- TaPt8 (space group I4/mmm, tetragonal), (001) facet, 3.9 Å slab: PBEsol WF 5.6 eV
- ordered In0.6Al0.4As (space group C2/m, monoclinic): r2SCAN density of states within about 0.4 eV of the Fermi energy 0.434 states/eV per atom